Simulation summary

## YScInN3, (010) film, about 7 Å thick (on the ordered crystal's own axes)
HSE06 hybrid DFT results
electron affinity χ: 2.16 eV

## scheelite HfGeO₄, (001) surface plane, slab thickness = 5.3 Å
PBE0@PBE results
VBM depth below vacuum: 9.09 eV

## Zr₂HfSiO₈ (#65), Zr_Hf⁰, periodic cell with 48 atoms
PBE0@PBE results
computed widest band gap in the vicinity of the Fermi level: 5.132 eV
computed E_LUMO − E_HOMO: 5.132 eV

## ordered PbS₀.₅Se₀.₅ (#129), (100) surface plane, slab thickness = 6.4 Å
DFT (PBEsol) results
electron affinity χ: 3.99 eV

## Ge₂Si (#156), Al_Si (site 1 of 2), +4.5% biaxial strain in the (0001) plane (cubic {111}), 1 in 8 substituted
DFT-LDA results
remark: doubtful: it includes the strain energy of another functional's geometry
substitution energy: 0.23 eV

## MgAl (#166), (101̄0) surface plane, slab thickness = 10.5 Å
DFT (PBEsol) results
remark: doubtful
density of states within about 0.2 eV of the Fermi energy: 0.506 states/eV per atom

## AgAl (#6), with +1.5% equibiaxial strain applied parallel to (001)
DFT (PBEsol) results
remark: doubtful: the k-mesh, or the interpolation on it, may be too coarse
density of states within about 0.4 eV of the Fermi energy: 0.319 states/eV per atom

## BiSb₃Te₆, two-dimensional (2D) nanosheet
DFT (PBEsol) results
electron affinity χ: 4.48 eV

## Zn₂AsI (#156), (112̄0) surface plane, slab thickness = 6.2 Å
HSE06@PBE results
computed minimum direct band gap: 2.633 eV

## PtNiSi2 (Pmn21), Co substituting for Ni, 1 in 8
DFT (PBE) results
lattice parameter along the a axis: 3.514 Å
lattice constant b: 5.389 Å
cell length c: 5.847 Å
mean dopant–neighbour distance over the 10 closest atoms: 2.575 Å
relative change in mean atomic volume: -0.324 %

## InAs (#156)
HSE06 hybrid DFT results
computed widest band gap in the vicinity of the Fermi level: 0.605 eV
computed E_LUMO − E_HOMO: 0.605 eV
expt.: InAs (zinc blende, F-43m): band gap 0.36 eV

## Pb₄CdTe₅ (#87)
r2SCAN meta-GGA results
lattice parameter along the a axis: 10.16 Å
cell length c: 6.502 Å

## Al₃PAs₂ (#44)
DFT (PBE) results
formation energy from the elements: -0.53 eV/atom

## BP, thin (110)-oriented layer, thickness ~10 Å, As replacing the outermost P atoms
HSE06@PBE results
computed VBM–CBM gap: 1.28 eV

## δ-WN, (112̄0) surface plane, slab thickness = 10.0 Å
DFT (PBE) results
computed VBM–CBM gap: 0.00 eV

## FePtPdNi (#47), Co_Pt, 25% Co substitution
r2SCAN meta-GGA results
density of states within about 0.4 eV of the Fermi energy: 0.584 states/eV per atom
spin polarization near E_F: -56.11 %
total magnetization of the cell: 21.07 μB
maximum atom-resolved spin moment: 3.374 μB